We ran DFT (r2SCAN) on In5P2As2Sb (Cm) (-0.8% uniaxial strain along [100]) (remark: without LO-TO splitting) and found that its highest phonon wavenumber at q = 0 (without LO–TO splitting) is 314 cm-1.
When tetragonal Hf-Mo compound HfMo3 (#123) is calculated with DFT (PBEsol), the θD^el is 350.6 K.
When Zr3Au2Ga (P4/mmm) is calculated with hybrid DFT (HSE06), the lowest optical-branch frequency at the BZ center (negative for an imaginary mode) is 61.66 cm-1.
When trigonal Ga3PSb2 (#156) is calculated with mBEEF, the mean atomic volume is 25.8 Å3/atom.
When WSTe (R3m) (-0.5% biaxial strain in the (0001) plane) is calculated with r²SCAN+D3(BJ), the mean atomic volume is 21.2 Å3/atom.
We ran DFT (PBEsol) on orthorhombic calcium silver gold arsenide (Ca4Ag3AuAs4) (#44) and found that its lowest optical-branch frequency at the BZ center (negative for an imaginary mode) is -45.51 cm-1.
We ran HSE06+BSE on zincblende MgTe and found that its refractive index n at 589 nm with electron-hole interaction is 2.756.
We ran DFT (PBEsol) on orthorhombic tantalum zirconium titanium nitride (TaZrTi2N4) (#25) and found that its resistivity ρ at 300 K is 21.9 μΩ·cm.
We ran DFT (PBEsol) on cubic ZnSrBaTeO6 (#216) (remark: doubtful) and found that its mean electronic dielectric constant ε∞ is 4.663 and its mean long-wavelength refractive index is 2.159.
We ran DFT (r2SCAN) on trigonal indium aluminum nitride (InAl2N3) (#164) (at 6 GPa) and found that its length of lattice vector a is 2.977 Å, its unit-cell edge length c is 7.398 Å, its density ρ is 6.165 g/cm^3, its average nearest-neighbor distance ⟨dNN⟩ is 2.079 Å, its shortest In–neighbor distance in the first coordination shell is 2.251 Å and its longest In–neighbour distance in the first coordination sphere is 2.251 Å.
We ran DFT (LDA) on orthorhombic Al3InP2As2 (#25) and found that its calculated Eg (direct) is 1.238 eV.
When orthorhombic aluminum vanadium oxide (AlVO4) (#63) is calculated with DFT (PBEsol) (remark: doubtful), the average electron effective mass is 2.26 m_0.
We ran PET-OMAD-S (machine-learned potential) on cubic ordered Mg0.25Cd0.5Zn0.25 (#225) (remark: doubtful: the cell is unstable against strain in DFT) and found that its elastic stiffness constant C11 is 45.93 GPa, its elastic stiffness constant C12 is 60.64 GPa and its elastic stiffness constant C44 is 10.57 GPa.
When YIn2AlN4 (Pm) is calculated with DFT (r2SCAN), the average electron effective mass is 0.16 m_0.
We ran hybrid DFT (HSE06) on orthorhombic Be3CdS3Se (#25) (+3% uniaxial strain along [100], other dimensions held) and found that its average nearest-neighbor distance ⟨dNN⟩ is 2.210 Å, its shortest Cd–neighbor distance in the first coordination shell is 2.518 Å and its longest Cd–neighbour distance in the first coordination sphere is 2.522 Å.
We ran hybrid DFT (HSE06) on orthorhombic Ag-Pt compound Ag5Pt (#65) and found that its calculated bandgap energy is 0.00 eV.
We ran AM05+SOC on cubic Au-Zn compound AuZn3 (#221) and found that its density of states N(E) averaged over approximately EF ± 0.2 eV is 0.248 states/eV per atom and its mean carrier speed at the Fermi energy is 13.01 10⁵ m/s.
When tetragonal CaNa2SiSe4 (#121) is calculated with MACE-MPA-0 (machine-learned potential), the formation enthalpy is -1.12 eV/atom.
When Hf3ZrO8 (P-43m) is calculated with PET-OMat-S (machine-learned potential), the lowest optical-branch frequency at the BZ center (negative for an imaginary mode) is -132.0 cm-1.
We ran DFT (r2SCAN) on Ga2AlP2Sb (P3m1) (at 3 GPa) and found that its mean atomic volume is 22.1 Å3/atom.
We ran hybrid DFT (HSE06) on MgMnCo2 (P4/mmm) (remark: doubtful: it relaxed to a cell whose proportions differ from the given one's by over 8%) and found that its calculated bandgap energy is 0.00 eV.
We ran optB88-vdW on Mg5Se2Te3 (I-4m2) (-0.8% uniaxial strain along [001]) and found that its calculated Eg (direct) is 2.192 eV.
When monoclinic fergusonite NbLuO4 is calculated with r²SCAN+D3(BJ)-ATM, the calculated bandgap energy is 4.09 eV.
We ran DFT (PBEsol) on tetragonal V-Mo compound V7Mo (#139) and found that its elastic stiffness constant C33 is 316.6 GPa, its elastic stiffness constant C44 is 21.02 GPa, its VRH Poisson's ratio is 0.415, its longitudinal wave velocity of the polycrystalline aggregate is 6.003 km s⁻¹, its shear sound speed (polycrystalline) is 2.286 km s⁻¹ and its θD^el is 326.6 K.